First-principles data

Compound & Space group & Theory & Remark & Energy of mixing from AgGaP2S6 and AgGaP2Se6 in the C2 structure [meV/atom] \\
\hline
AgGaP2SSe5 & P1, triclinic & DFT (LDA) & doubtful: it includes the strain energy of another functional's geometry & 2.069 \\